LDA gives Pt2Ni2Ga3Al3 in Pm a cell volume per atom of 14.4 Å3/atom.